Computed values

With DD-RSH-CAM, we obtain for Cu_C in 4H-SiC [#186] (lattice site of multiplicity 2 and Wyckoff letter a, bonded to 4 Si, bond lengths averaging 1.89 Å) a d_min(Cu–Si), q = 0 of 2.13 Å, a Cu off-site displacement, q = 0 of 0.02 Å, a d_min(Cu–Si), q = -1 of 2.08 Å, a Cu off-site displacement, q = -1 of 0.31 Å, a d_min(Cu–Si), q = -2 of 2.06 Å and a Cu off-site displacement, q = -2 of 0.06 Å. With DD-RSH-CAM, we obtain for interstitial Cu in diamond cubic Si [Fd-3m] a d_min(Cu–Si), q = +1 of 2.42 Å and a d_min(Cu–Si), q = 0 of 2.42 Å.